First-principles data

crystal; symmetry; case; method; remark; result; lab value
BaAg2As2(1 0 0) slab; I4/mmm; 6.7 Å slab; DFT (PBE); doubtful: it includes the strain energy of another functional's geometry; surface energy 0.81 J/m^2; -
BaWO4; I41/amd; (110) surface, 5.7 Å film; HSE06@PBE; -; VBM depth below vacuum 8.21 eV; -
Li11Mg; P-6m2; -; DFT (PBEsol); -; "lattice constant a 3.040 Å; c lattice constant 30.51 Å"; -
CdMgS2; P3m1; neutral S vacancy (next to 3 Cd and 1 Mg), 36-atom supercell, elemental reference states; PBE+D3(BJ); doubtful: it includes the strain energy of another functional's geometry; defect formation energy 3.13 eV; -
Fe2Co5; -; (100) film, about 8 Å thick ({310} on the underlying cubic axes), with Ru for the outermost Fe; RPBE; -; "density of states within about 0.2 eV of the Fermi energy 1.261 states/eV per atom; spin polarisation near the Fermi level -55.14 %; largest on-site spin moment 2.659 Bohr magnetons"; -
Ni4As3Se5; R3; Pd incorporated on the Ni sublattice (next to 3 As and 3 Se), on 1 of 8 sublattice sites; PET-OMat-S (machine-learned potential); -; substitutional energy -0.12 eV; -
TaMoS4; P-6m2; P incorporated on the S sublattice (next to 3 Mo), on 1 of 16 sublattice sites; MACE-MPA-0 (machine-learned potential); doubtful: it includes the strain energy of another functional's geometry; substitutional energy 1.30 eV; -
Sr2TiSnO6; P4/mmm; -; SevenNet-0+D3(BJ) (machine-learned potential); -; enthalpy of formation -2.81 eV/atom; -
VWSi4; Cmmm; -; optB88-vdW; doubtful: it includes the strain energy of another functional's geometry; enthalpy of formation -0.19 eV/atom; -
Al2In2PAs2Sb; Pmm2; -; MACE-MPA-0 (machine-learned potential); -; "G_H 27.45 GPa; aggregate Young's modulus Y (VRH) 71.73 GPa; maximum phonon frequency at Γ (simulation cell) 356.4 cm^-1; ΔH_mix relative to In4PAs2Sb (Pmm2) and Al4PAs2Sb (Pmm2) 11.08 meV/atom; Voigt-Reuss-Hill Poisson ratio ν_VRH 0.307; theoretical Vickers hardness (H_v, empirical model) 4.145 GPa"; -
Mg4SeTe3; Cm; -; DFT (PBE); -; "calculated largest spacing between adjacent energy levels near the Fermi level 2.004 eV; calculated energy of the lowest unoccupied state relative to the highest occupied state 2.004 eV"; -
HfNbCN; R3m; neutral C vacancy, 28-atom supercell, elemental reference states; DFT (r2SCAN); -; defect formation energy 1.98 eV; -
Mn2AuAl; Pmmm; -; PET-OMat-S (machine-learned potential); -; mean atomic volume 14.8 Å^3/atom; -
Al4In2Ga2Te3Se5; Pm; -; PBE+D3(BJ); -; calculated band gap 0.79 eV; -
Al2SeS; P-6m2; neutral Al vacancy (next to 1 Al and 3 S), +1.5% biaxial strain in the (0001) plane of the ordered structure, 32-atom supercell, referenced to the pure elements; PET-OMat-S+D3(BJ) (machine-learned potential); -; defect formation energy 2.45 eV; -
WAl12; Im-3; -; DFT (PBEsol); -; mean atomic volume 16.5 Å^3/atom; -
SnGeO4; Pmn21; Bi incorporated on the Sn sublattice, on 1 of 4 sublattice sites; hybrid DFT (HSE06); doubtful; "net magnetic moment of the simulation cell (spin only) 0.500 Bohr magnetons; largest on-site spin moment 0.088 Bohr magnetons"; -
In2Ga3N5; R3m; neutral N vacancy (site 1 of 5), 30-atom supercell, elemental reference states; DFT (PBEsol); -; defect formation energy 1.18 eV; -
WPdSi; Pnma; -; DFT (PBE); -; density of states within about 0.4 eV of the Fermi energy 0.524 states/eV per atom; -
antimonselite (Sb2Se3); -; -; PBEsol+D3; -; electron effective mass m* 0.18 m0; electron mass 2.2 m_e
CaFe2P2(1 0 1) slab; I4/mmm; 3.6 Å slab; vdW-DF; doubtful: it includes the strain energy of another functional's geometry; surface energy 1.59 J/m^2; -
PtPdSi(1 0 0) slab; C2/m; 13.1 Å slab; optB88-vdW; -; workfunction 4.84 eV; -
BiSc3Se2TeS3; -; 2D slab; PBE+SOC; doubtful: it includes the strain energy of another functional's geometry; enthalpy of formation -1.31 eV/atom; -
GeSb2SeTe3; R3m; neutral Sb vacancy (next to 6 Te), (0001) biaxial strain ε = -1.5% (indexed on the ordered crystal's axes), 28 atoms per cell; rVV10; -; calculated energy of the lowest unoccupied state relative to the highest occupied state 0.000 eV; -